Simulation summary

dielectric-dependent r2SCAN hybrid on r2SCAN geometries run on cubic germanium (Ge) (Fd-3m), vacancy Frank partial, Burgers vector b = 1/3⟨111⟩, dislocation line ∥ ⟨110⟩, stacking fault plane (111), most stable core found, periodic dipole array, core–core distance 16 Å (remark: the same calculation in HSE06 missed its lab check; the cell has little or no gap, so it may not be converged; an electronic state is unsure) finished: highest occupied electronic state referenced to the bulk valence band edge (bulk Eg = 0.59 eV) = -0.01 eV, energy of the lowest empty state with respect to the top of the bulk valence band, at a bulk energy gap of 0.59 eV = 0.10 eV
dielectric-dependent r2SCAN hybrid on r2SCAN geometries run on C (Fd-3m), Frank partial of vacancy type, Burgers vector 1/3⟨111⟩, line along ⟨110⟩, fault plane (111), lowest core structure found, dipole array with cores 11 Å apart (remark: the same calculation in HSE06 missed its lab check) finished: highest occupied electronic state referenced to the bulk valence band edge (bulk Eg = 5.59 eV) = -0.06 eV, energy of the lowest empty state with respect to the top of the bulk valence band, at a bulk energy gap of 5.59 eV = 4.51 eV
HSE06 on r2SCAN geometries run on cubic zinc monoselenide (ZnSe) (F-43m), undissociated 60° dislocation, Burgers vector 1/2⟨110⟩, line along ⟨110⟩, glide plane (111), core structure: glide set, with a 5/7 ring and a single period, dipole array with cores 20 Å apart (remark: this method missed its lab check) finished: highest occupied electronic state of the two cores, referenced to the bulk valence band edge (bulk Eg = 2.42 eV) = 1.23 eV, lowest unoccupied level relative to the bulk VBM (over both cores, bulk band gap 2.42 eV) = 1.85 eV
LAK on r2SCAN geometries run on cubic indium monoarsenide (InAs) (F-43m), undissociated screw dislocation, b = 1/2⟨110⟩, ξ ∥ ⟨110⟩, most favourable core geometry identified, periodic array of dipoles with cores spaced 21 Å (remark: the same calculation in HSE06 missed its lab check) finished: highest occupied electronic state referenced to the bulk valence band edge (bulk Eg = 0.26 eV) = 0.18 eV, energy of the lowest empty state with respect to the top of the bulk valence band, at a bulk energy gap of 0.26 eV = 0.35 eV